When the (11-20) surface of MgCuP in P63mc (11.8 Å film) is calculated with AM05 (remark: doubtful: it includes the strain energy of another functional's geometry), the γ_surf is 1.02 J m⁻².